DFT-r2SCAN run on free monolayer of h-BN, one impact of a neutral 25 eV Kr atom, incident along the normal, aimed at a point 0.1 Å from the highest B atom, on a line that passes 0.10 Å from B at the top and 1.38 Å from N at the top, slab at 0 K, at the moment of the greatest force on the projectile (remark: not checked against measurements; one trajectory, not a mean) finished: potential energy relative to the slab at rest and the projectile at infinity = 9.91 eV